With DFT (r2SCAN), we obtain for YPtGa2Al4 in #123 a formation energy of -0.71 eV/atom.